DFT results

With r²SCAN+rVV10, we obtain for Pr9Sb5O5 (space group P4/n) a 5d-projected electron count per Pr site in the occupied bands of 1.8, an occupied Pr 5d band centre relative to EF of -3.65 eV, a 5s-projected electron count per Sb site in the occupied bands of 1.5, an occupied Sb 5s band centre relative to EF of -9.47 eV, a 5p-projected electron count per Sb site in the occupied bands of 3.9 and an occupied Sb 5p band centre relative to EF of -2.55 eV.
With r²SCAN+rVV10, we obtain for Mn3VSe8 (space group R-3m, No. 166) a 3d-projected electron count per Mn site in the occupied bands of 5.3, an occupied Mn 3d band centre relative to EF of -3.55 eV, a 3d-projected electron count per V site in the occupied bands of 3.7, an occupied V 3d band centre relative to EF of -2.12 eV, a 4p-projected electron count per Se site in the occupied bands of 4.5 and an occupied Se 4p band centre relative to EF of -3.09 eV.
Calculations on BaTa4O11 (space group R32, No. 155) with r2SCAN meta-GGA yield a 5p-projected electron count per Ba site in the occupied bands of 5.9, an occupied Ba 5p band center relative to the valence band maximum of -9.89 eV, a 5d-projected electron count per Ta site in the occupied bands of 2.3, an occupied Ta 5d band center relative to the valence band maximum of -3.65 eV, a 2p-projected electron count per O site in the occupied bands of 4.9 and an occupied O 2p band center relative to the valence band maximum of -2.28 eV.
With r2SCAN meta-GGA, we obtain for Pr2Ni3Ge5 (space group Ibam, No. 72) a 5d-projected electron count per Pr site in the occupied bands of 2.4, an occupied Pr 5d band centre relative to EF of -3.06 eV, a 3d-projected electron count per Ni site in the occupied bands of 8.9, an occupied Ni 3d band centre relative to EF of -2.31 eV, a 4s-projected electron count per Ge site in the occupied bands of 1.4 and an occupied Ge 4s band centre relative to EF of -9.10 eV.
With r2SCAN meta-GGA, we obtain for La2ZnGe3 (space group Fmmm) a 5d-projected electron count per La site in the occupied bands of 2.3, an occupied La 5d band centre relative to EF of -2.25 eV, a 4f-projected electron count per La site in the occupied bands of 0.1, an occupied La 4f band centre relative to EF of -1.80 eV, a 3d-projected electron count per Zn site in the occupied bands of 9.9 and an occupied Zn 3d band centre relative to EF of -8.00 eV.
Calculations on Y6SbAs2P3 (space group C2/m, No. 12) with r2SCAN meta-GGA yield a 4d-projected electron count per Y site in the occupied bands of 1.9, a 5s-projected electron count per Sb site in the occupied bands of 1.5, an occupied Sb 5s band centre relative to EF of -8.95 eV, a 5p-projected electron count per Sb site in the occupied bands of 3.8, an occupied Sb 5p band centre relative to EF of -1.99 eV and a 4s-projected electron count per As site in the occupied bands of 1.5.
Calculations on YFe2Co2 (space group I4/mmm, No. 139) with r2SCAN meta-GGA yield a 4d-projected electron count per Y site in the occupied bands of 2.3, an occupied Y 4d band centre relative to EF of -2.33 eV, a 3d-projected electron count per Fe site in the occupied bands of 6.7, an occupied Fe 3d band centre relative to EF of -2.63 eV, a 3d-projected electron count per Co site in the occupied bands of 7.9 and an occupied Co 3d band centre relative to EF of -2.10 eV.
With r2SCAN meta-GGA, we obtain for Ca2RhZrO6 (space group P2_1/c, No. 14) a 4d-projected electron count per Rh site in the occupied bands of 6.9, an occupied Rh 4d band center relative to the valence band maximum of -3.46 eV, a 4d-projected electron count per Zr site in the occupied bands of 1.9, an occupied Zr 4d band center relative to the valence band maximum of -4.17 eV, a 2p-projected electron count per O site in the occupied bands of 5.0 and an occupied O 2p band center relative to the valence band maximum of -3.31 eV.
With r²SCAN+rVV10, we obtain for YScBiTe (space group R3m, No. 160) a 6p-projected electron count per Bi site in the occupied bands of 3.9, an occupied Bi 6p band centre relative to EF of -2.71 eV, a 5s-projected electron count per Te site in the occupied bands of 1.7, an occupied Te 5s band centre relative to EF of -12.27 eV, a 5p-projected electron count per Te site in the occupied bands of 4.6 and an occupied Te 5p band centre relative to EF of -3.94 eV.
Calculations on CaMgSi (space group Pnma, No. 62) with r2SCAN meta-GGA yield a 3p-projected electron count per Si site in the occupied bands of 4.5 and an occupied Si 3p band center relative to the valence band maximum of -2.06 eV.
Calculations on Ti4VN4 (space group I4/m, No. 87) with r2SCAN meta-GGA yield a 3d-projected electron count per Ti site in the occupied bands of 2.6, an occupied Ti 3d band centre relative to EF of -3.63 eV, a 3d-projected electron count per V site in the occupied bands of 3.7, an occupied V 3d band centre relative to EF of -2.12 eV, a 2p-projected electron count per N site in the occupied bands of 4.2 and an occupied N 2p band centre relative to EF of -5.69 eV.
Calculations on VCrCoSi (space group F-43m, No. 216) with r2SCAN meta-GGA yield a 3d-projected electron count per V site in the occupied bands of 3.9, an occupied V 3d band centre relative to EF of -2.56 eV, a 3d-projected electron count per Cr site in the occupied bands of 5.5, an occupied Cr 3d band centre relative to EF of -1.69 eV, a 3d-projected electron count per Co site in the occupied bands of 7.9 and an occupied Co 3d band centre relative to EF of -2.57 eV.
Calculations on Li2MnSn3O8 (space group R-3m) with r²SCAN+U yield a 2p-projected electron count per O site in the occupied bands of 5.1 and an occupied O 2p band center relative to the valence band maximum of -3.79 eV.
With r²SCAN+rVV10, we obtain for C12H17KO (space group P21) a 3p-projected electron count per K site in the occupied bands of 6.0, an occupied K 3p band center relative to the valence band maximum of -13.18 eV, a 1s-projected electron count per H site in the occupied bands of 0.7, an occupied H 1s band center relative to the valence band maximum of -5.66 eV, a 2p-projected electron count per C site in the occupied bands of 2.9 and an occupied C 2p band center relative to the valence band maximum of -5.36 eV.
Calculations on Zr3GeAs2 (space group Immm, No. 71) with r2SCAN meta-GGA yield a 4s-projected electron count per As site in the occupied bands of 1.5, an occupied As 4s band centre relative to EF of -11.94 eV, a 4p-projected electron count per As site in the occupied bands of 3.8 and an occupied As 4p band centre relative to EF of -3.99 eV.
With r2SCAN meta-GGA, we obtain for Ba5Pt2AlO11 (space group Pnma, No. 62) a 5p-projected electron count per Ba site in the occupied bands of 5.9, an occupied Ba 5p band centre relative to EF of -11.46 eV, a 5d-projected electron count per Pt site in the occupied bands of 7.5, an occupied Pt 5d band centre relative to EF of -4.25 eV, a 3p-projected electron count per Al site in the occupied bands of 0.8 and an occupied Al 3p band centre relative to EF of -3.57 eV.